Simulation summary

| Compound | Space group | System | Method | Remark | Result |
|---|---|---|---|---|---|
| heavily doped InGaZnO4 (R3m) in which 3.1×10²¹ tin atoms per cm³ replace 25% of the zinc atoms | - | crystal with separate Ga and Zn layers, neutral dopants in a periodic supercell, undoped r2SCAN lattice parameters, Cs site symmetry, without SOC | r²SCAN | not checked against measurements; the host is distorted throughout the cell; another form is close in energy, and other methods may prefer it | calculated band center of the Sn s-derived in-gap state above the valence band edge 2.47 eV; calculated low-energy edge of the Sn s gap level, E − EV 2.01 eV; calculated top of the Sn s level in the gap above the valence band edge 2.69 eV; filled fraction of the Sn s in-gap level 100 %; Sn share of the in-gap Sn s level 30 % |
| stibnite Sb2S3 | - | Mo_Sb, Wyckoff 4c, CN = 5 (S), d_avg = 2.70 Å | HSE | a further charge may be stable | most positive stable charge 3 e |
| HCl(ads) → Cl(ads) + H(ads) on Al/Rh-terminated RhAl(110) with a preadsorbed O coverage of 8.9 nm⁻² | - | supercell area of 1.01 nm² | rev-vdW-DF2 | this method missed its lab check on clean surfaces' barriers; the saddle has no imaginary mode on a rigid slab; the surface itself rearranges; may include a further rebuilding of the surface; any barrier to entering the layer is left out | TS energy vs. gas-phase reactant -0.34 eV |
| α-Al2O3 | R-3c | Hf on Al's site next to interstitial O, charge +2, spin 1/2, about C1 symmetry, nucleus: O with 1 O at 1.35 Å, 1 Al at 1.78 Å and 1 Hf at 2.45 Å, part of the defect and with the most spin | HSE | - | ¹⁷O isotropic hyperfine coupling constant -45.4 MHz; electron–nuclear dipolar coupling constant T for ¹⁷O (A∥ = A_iso + 2T) -94.3 MHz; net spin within the atom's Voronoi cell 0.503 electrons; PAW-sphere s spin population of the atom 0.009 electrons; Np↑ − Np↓ in the atom's PAW sphere 0.457 electrons |
| As on Ga's site near the interface of Al2O3 on As-terminated GaAs(001) | - | 2.5 Å into the GaAs from interface 2, the lower As-terminated (001) face of GaAs against Al2O3, at a site bonded to 4 As | r²SCAN | one site in one model; one charge is only metastable; the same calculation in HSE06 missed its lab check | Fermi level position above the GaAs VBM where the stable charge state changes between +2 and +1 -0.13 eV; Fermi level position above the GaAs VBM where the stable charge state changes between +2 and 0 -0.10 eV; Fermi level position above the GaAs VBM where the stable charge state changes between +1 and 0 -0.07 eV |
| bare Ta(110) | - | O atom (in C3H7O; bonded to C, and to 3 Ta of the surface) of reacted iPrOH (split into C3H7O (on Ta) and H (on Ta)), coverage 0.81 per nm² | RPBE ΔSCF on r²SCAN+rVV10 geometries | not checked against measurements; other products may be lower | core-level O 1s binding-energy shift (relative to O bonded to H and C in gaseous iPrOH, after adding the adsorbate-free surface's work function) -1.62 eV |
| amorphous In-Zn oxide (In:Zn = 2:1) | - | Zn atom (bonded to 4 O; 3.20 Å from the defect) at interstitial H (charge -1; as a hydroxyl; nearest metals In at 2.6 Å, In at 2.8 Å, In at 2.8 Å, In at 2.8 Å and In at 3.2 Å) | HSE06 on r²SCAN geometries | such values missed their lab check; a learned potential made the glass; it may ionize in a larger cell; metals trap two of the electrons, and in HSE06 such forms are almost never as stable as charge +1; includes a lasting rearrangement of the glass | C_Q(⁶⁷Zn) -15.8 MHz |
| (0001) face of beta-Si3N4 carrying 6.0 NH2 sites and 6.0 NH sites per nm² | - | band of the antisymmetric deformation of CH3 bonded to N (mixed with the antisymmetric deformation of CH3 bonded to C; 2 modes per cell) at the reacting site after the step N-Hf(NH2)(NEtMe)2* + NH3 → N-Hf(NH2)2(NEtMe)* + HNEtMe (earlier: Hf(NEtMe)4 binds at N-H and loses NEtMe as HNEtMe, then NH3 replaces the grafted group's NEtMe with NH2, releasing HNEtMe), 1.5 nm² surface cell | rev-vdW-DF2 | not checked against measurements; the product may have lower forms | out-of-plane IR intensity per cell 1.6 km/mol |
| CH3 adsorbed on Al-terminated RuAl(100) precovered with 2.5 Me-amd per nm² | - | 1.61 nm² cell, Me-amd: N,N'-dimethylacetamidinate | optB88-vdW//rev-vdW-DF2 | the same calculation in rev-vdW-DF2 missed its lab check on clean surfaces | binding energy to the surface (negative if bound) -2.45 eV |
| 3C-SiC | F-43m | Mg on Si's site, 3C polytype, charge -1, spin 1/2, about C3v symmetry, nucleus: Si with 4 C at 1.82 to 1.90 Å, 3.78 Å from the atom with the most spin, mean of 6 alike | r²SCAN on HSE06 geometries | - | net spin within the atom's Voronoi cell -0.001 electrons |
| a-InZnO (In:Zn = 1:3) | - | H atom (of a hydroxyl; nearest O at 0.977 and 1.93 Å; its O has Zn at 2.03 Å (which has 5 O), Zn at 2.19 Å (3 O), Zn at 2.19 Å (5 O)) at interstitial H (charge -1; as a hydroxyl; nearest metals Zn at 2.5 Å, Zn at 2.6 Å, Zn at 2.7 Å, Zn at 2.7 Å and Zn at 2.8 Å) | r²SCAN | such values missed their lab check, which had only other elements; a learned potential made the glass; it may ionize in a larger cell; metals trap two of the electrons, and in HSE06 such forms are almost never as stable as charge +1; includes a lasting rearrangement of the glass | ²H quadrupole coupling constant C_Q 0.257 MHz; EFG tensor asymmetry 0.05 |
| a single Sn adatom at a close-packed step of Mo(110) | - | - | transition-state theory on PBEsol with r²SCAN+rVV10's prefactor | the same calculation in r2SCAN+rVV10 missed its lab check on barriers | hop-over (roll-over) step-descent rate per path at 25 °C 0.0066 s⁻¹; hop-over (roll-over) step-descent rate per path at 100 °C 5.3 s⁻¹; hop-over (roll-over) step-descent rate per path at 250 °C 11000 s⁻¹; hop-over (roll-over) step-descent rate per path at 400 °C 750000 s⁻¹ |
| a single Ga adatom on Al(100) | - | - | transition-state theory on r²SCAN+rVV10 | this method missed its lab check on barriers | rate constant k_hop(25 °C) per path, easiest direction 8000 s⁻¹; rate constant k_hop(100 °C) per path, easiest direction 450000 s⁻¹; rate constant k_hop(250 °C) per path, easiest direction 4.5e+07 s⁻¹; rate constant k_hop(400 °C) per path, easiest direction 5.7e+08 s⁻¹ |
| acidic Ga–As hydrolysis (cluster: Ga(OH)2(H2O)-AsH2, model for: GaAs, etchant: aq. H3O⁺) | - | explicit solvation by 4 extra waters, 1 molar etchant, hydrolytic mechanism | PBE0-D3(BJ)/SMD//B3LYP-D4 | this method missed its lab check; includes the metal's uptake of water; the metal may hold too few waters | Gibbs free energy of the product complex relative to the separated reactants at 25 °C 2.9 kJ mol⁻¹ |
| amorphous InGaZnO_x (In/Ga/Zn molar ratio 3/1/1) | - | O atom (neighbours In at 2.09 Å (which has 4 O), In at 2.10 Å (5 O), Ga at 2.10 Å (5 O), In at 2.15 Å (6 O); 2.67 Å from the defect) at an O vacancy with one H 2.2 Å away (charge -1; as H on metal; the missing O was bonded to 4 In; the metals nearest to the vacant site are In at 1.8 Å, In at 2.0 Å, In at 2.4 Å, In at 2.6 Å and In at 3.7 Å) | r²SCAN | not checked against measurements; a learned potential made the glass; it may ionize in a larger cell; metals trap two of the electrons, and in HSE06 such forms are almost never as stable as charge +1; without the cell's charged background, about 0.2 eV higher per unit of positive charge; with the core hole its sign may differ | initial-state O 1s binding energy relative to the average for oxygen in the defect-free film -0.22 eV; ΔEB(O 1s, initial state) with respect to the same site in the defect-free cell -0.37 eV |
| Al7BN8 | Cm, No. 8 | Co_i, chemically ordered alloy | G₀W₀@r²SCAN + r²SCAN relaxation energies | a lower state may be missing; less sure for a partly filled d or f shell; the host's gap may be too narrow; not converged with the cell's size; not checked against measurements | (0/1−) charge transition level above the VBM 4.57 eV |
| Al2O3 on In0.5Ga0.5As(110) | - | As atom (bonded to 2 Ga at 2.44 to 2.47 Å and 1 In at 2.63 Å; 1.6 Å from the defect's centre; 0.6 Å into the In0.5Ga0.5As from the interface) at an As dangling bond (backed by two Ga and one In) with added F (charge -2; 1.7 Å into the In0.5Ga0.5As from the interface) in a stack | HSE06 ΔSCF | atoms' shifts narrowly missed their lab check; one small model of the interface; the alloy is an ordered stand-in; the passivant doesn't stay bonded at the defect; the defect has rebonded away from its first site | As 3d BE shift (reference: mean line position inside defect-free In0.5Ga0.5As) -0.87 eV |
| clean GaN(10-10) slab | - | band of the Si-N stretch of N bonded to three Ga and Si (mixed with the symmetric Ga-N stretch of N bonded to three Ga and Si; one mode per cell) at the reacting site after the step SiMe3(NMe2) → SiMe3* + NMe2*, 1.0 nm² surface cell | r²SCAN+rVV10 | not checked against measurements; the product may have lower forms | out-of-plane IR intensity per cell 51 km/mol |
| oxidation of the Si-C bond in Si(OH)F2-CH3 (a low-k organosilicate cluster model) by HO2⁻ in aqueous solution | - | reactants plus 3 explicit H2O, etchant conc. 1 M, multistep oxidative route | B3LYP-D4/C-PCM | this method missed its lab check | Gibbs free energy rise ΔG (25 °C, between the two barrier-defining points of ωB97M-V) 102.0 kJ mol⁻¹ |
| 4-atom Pd cluster on hydroxylated monoclinic HfO2(-111), with 2.3 terminal OH and 2.3 bridging OH per nm² | - | lowest-lying isomer found, unreacted with the support | r²SCAN+rVV10 | this method missed its lab check; may include a change of the surface itself; this method wrongly makes the bulk metal magnetic | E_f/atom, referenced to the bulk metal 1.59 eV |
| Sc in place of one Si atom 5.3 Å below the Si-terminated ZrSi2(021) surface | - | axes c < a < b | RPBE on rescaled rev-vdW-DF2 geometries | the same calculation in rev-vdW-DF2 missed its lab check on pure metals | E_sub (Sc replacing Si, solid Sc and Si as references) 1.52 eV |
| amorphous Ga-Zn oxide (Ga:Zn = 1:1) | - | Ga atom (bonded to 4 O; 3.65 Å from the defect) at an O vacancy (charge +2; the missing O was bonded to 2 Ga and 2 Zn; nearest metals Ga at 2.2 Å, Zn at 2.4 Å, Zn at 2.5 Å, Ga at 2.6 Å and Ga at 3.2 Å) | r²SCAN | not checked against measurements; a learned potential made the glass; without the cell's charged background, about 0.2 eV higher per unit of positive charge; with the core hole its sign may differ | initial-state Ga 1s binding energy relative to the average for gallium in the defect-free film 0.64 eV; ΔEB(Ga 1s, initial state) with respect to the same site in the defect-free cell 0.30 eV |
| a-SiO2 with OH coverage of 4.1 nm⁻² | - | surface O atom (bonded to Si, and to V of the adsorbate; accepting an H bond from O; 0.6 Å below the adsorbate-free surface's top heavy atom; one of 2 alike) beside the adsorbed product of the step O-H* + O-VOCl2* → (O)2VOCl* + HCl (earlier: VOCl3 binds at O-H and loses Cl as HCl), surface coverage 0.69 nm⁻² | r²SCAN+rVV10 | one small patch, and a learned potential made the glass; the surface is metastable, as it has a lower form; the product may have lower forms | d(O–Si) 1.65 Å; oxygen–vanadium bond distance to the adsorbate 1.78 Å; H-to-acceptor distance in the hydrogen bond received from oxygen 1.87 Å |
| N_O-F complex near the a-SiO2/a-InGaZnO4 interface | - | in the amorphous InGaZnO4, 6.5 Å away from interface 1 | r²SCAN | one site in one model; includes a wider rearrangement of the stack; a lower state of another sort isn't counted; an unsure charge correction; not checked against measurements | energy gain on capture of a free F atom (positive if bound) without change of the charge state +5 0.46 eV; F binding energy with EF at the valence band edge of a-InGaZnO4 (free-atom reference, positive = bound) 2.80 eV; E_bind of F (isolated-atom reference, positive = stable against loss of the atom), EF at mid-gap of amorphous InGaZnO4 3.56 eV |
| SiHMe3 adsorbed on bare Ni(111) | - | coverage 1.20 per nm², intact | rev-vdW-DF2 | the same calculation in r2SCAN+rVV10 missed its lab check; at best metastable, as a reacted form is lower in r2SCAN+rVV10 | ΔE_ads (negative means binding) -0.41 eV |
| clean Cu(100) | - | one impact of a neutral 50 eV Ar atom, normal incidence, impact parameters 0.95 and 1.75 Å to two top-layer Cu atoms, slab at 0 K, depth measured from the topmost host atom, positive inward | r²SCAN molecular dynamics | one trajectory, not a mean | E_kin,slab(t = 0.8 fs) 0.00 eV; E_kin,slab(t = 5 fs) 0.00 eV; E_kin,slab(t = 9.2 fs) 0.00 eV; E_kin,slab(t = 13.4 fs) 0.00 eV; E_kin,slab(t = 17.7 fs) 0.16 eV; E_kin,slab(t = 21.7 fs) 4.60 eV |
| initially clean buckled-dimer Si(100)-p(2×2) with 13.5 F atoms added per nm² | - | one impact of a neutral 25 eV He atom, normal impact, in-plane distance from the aim point 0.72 Å for F (height 1.0 Å) and 1.81 Å for Si (depth 0.2 Å), sample at 0 K, depths referenced to the topmost host atom, negative outward | r²SCAN molecular dynamics | one trajectory, not a mean | projectile depth after 12.9 fs -0.48 Å; projectile depth after 15.1 fs -0.25 Å; projectile depth after 24 fs 0.34 Å; projectile depth after 25.1 fs 0.43 Å; projectile depth after 43.9 fs 0.66 Å; projectile depth after 58.9 fs -1.48 Å |
| second intermediate in the aqueous oxidation of the Si-P bond of Si(OH)3-PH2 (a cluster model of phosphorus-doped silicon) by HO2⁻ | - | 3 further explicit waters, etchant at 1 mol/L, multistep oxidation; at this point: with the bond broken and a new group on the center | ωB97M-V/SMD//B3LYP-D4 | - | central Si atomic charge (IAO) 1.94 e; IAO charge on the leaving P -0.64 e |
| h-BN | - | C_N–C_B complex, experimental lattice parameters, charge state -1, S = 1/2, approximately C_2v symmetry | HSE | - | summed spin population Σρ(B) 0.49 electrons; summed spin population Σρ(C) 0.43 electrons; summed spin population Σρ(N) 0.07 electrons |
| a parallel bilayer of MgBr2 on ZrSe2 midway between AbC AbC and AbC BcA stacking | - | sites lettered from the bottom, anions in capitals, strained to a common lattice | r²SCAN+rVV10 | not checked against measurements | interlayer sliding energy measured from the AbC AbC registry 16.53 meV per unit cell; interlayer separation measured between the facing planes of atoms 3.349 Å; potential step ΔV (upper minus lower vacuum) 101.9 mV |
| S-for-Si substitution at the coincidence interface of TiN(001) on tetragonal MoSi2(110) | - | A = 1.06 nm² per solute, coincidence lattice of 6:12 surface meshes, azimuthal rotation 1.7°, TiN strained by 2.7% and -3.8% | GGA-PBEsol | not checked against measurements; an idealized interface, with no sites tried inside the TiN | min E_seg vs. substitutional solute in bulk MoSi2 (E_seg < 0: segregation favored) -1.38 eV |
| a-InGaO (In:Ga = 2:1) | - | In atom (with a share of the trapped electrons; neighbours O at 2.09, 2.14, 2.22 and 2.40 Å; nearest metal In at 2.76 Å; 2.55 Å from the defect) at interstitial H (charge -1; as a hydroxyl; nearest metals Ga at 2.5 Å, In at 2.5 Å, In at 2.9 Å, In at 2.9 Å and Ga at 2.9 Å) | r²SCAN | not checked against measurements; a learned potential made the glass; metals trap two of the electrons, and in HSE06 such forms are almost never as stable as charge +1; includes a lasting rearrangement of the glass; without the cell's charged background, about 0.2 eV higher per unit of positive charge; with the core hole its sign may differ | initial-state In 1s binding energy relative to the average for indium in the defect-free film 0.46 eV; ΔEB(In 1s, initial state) with respect to the same site in the defect-free cell -0.05 eV |